Computed values

vdW-DF-cx run on ordered Ga₀.₂₅Al₀.₇₅P₀.₂₅Sb₀.₅As₀.₂₅ [Pm, #6], Te atom occupying a Sb lattice site (Te_Sb) (next to 4 Al), 1 in 8 (remark: doubtful: it includes the strain energy of another functional's geometry) finished: energy of substitution = 0.21 eV
r2SCAN+SOC run on CuInO₂ (copper indium oxide) [P3m1, #156], (11-20) surface, 6.9 Å film (remark: doubtful: it includes the strain energy of another functional's geometry) finished: E_surf = 0.70 J/m2
RPBE run on BN [F-43m, #216], (110) surface, 6.4 Å film finished: ionization potential = 6.41 eV
DFT-r2SCAN run on SnSiGe2 [P-4m2] finished: G_VRH = 47.01 GPa, polycrystalline Young's modulus (Hill) = 114.4 GPa, ΔH_mix relative to SiGe (F-43m) and SnGe (F-43m) = 49.48 meV/atom
DFT-PBEsol run on BP, sheet finished: lattice constant a = 3.201 angstrom, mean nearest-neighbour distance = 1.848 angstrom, thickness excluding van der Waals radii = 0.000 angstrom, mean B–neighbor distance (3 nearest neighbors) = 1.848 angstrom
PBE+D3(BJ) run on Hf₂ZrSe₆ (hafnium zirconium selenide) [C2/m, #12], nanosheet, 2 layers finished: mean nearest-neighbour distance = 2.672 angstrom, thickness excluding van der Waals radii = 9.271 angstrom, average interlayer distance d = 6.087 angstrom
DFT-PBEsol run on ordered PbSe₀.₂₅S₀.₇₅, nanosheet (remark: doubtful: the cell and its end members may not have kept one structure) finished: E_mix (reference: PbSe and PbS sheets of the same type) = 8.028 meV/atom
revPBE+D3(BJ) run on CsSrBr3 [Pnma], (100) surface, 8.4 Å film (remark: doubtful: it includes the strain energy of another functional's geometry) finished: E_surf = 0.35 J/m2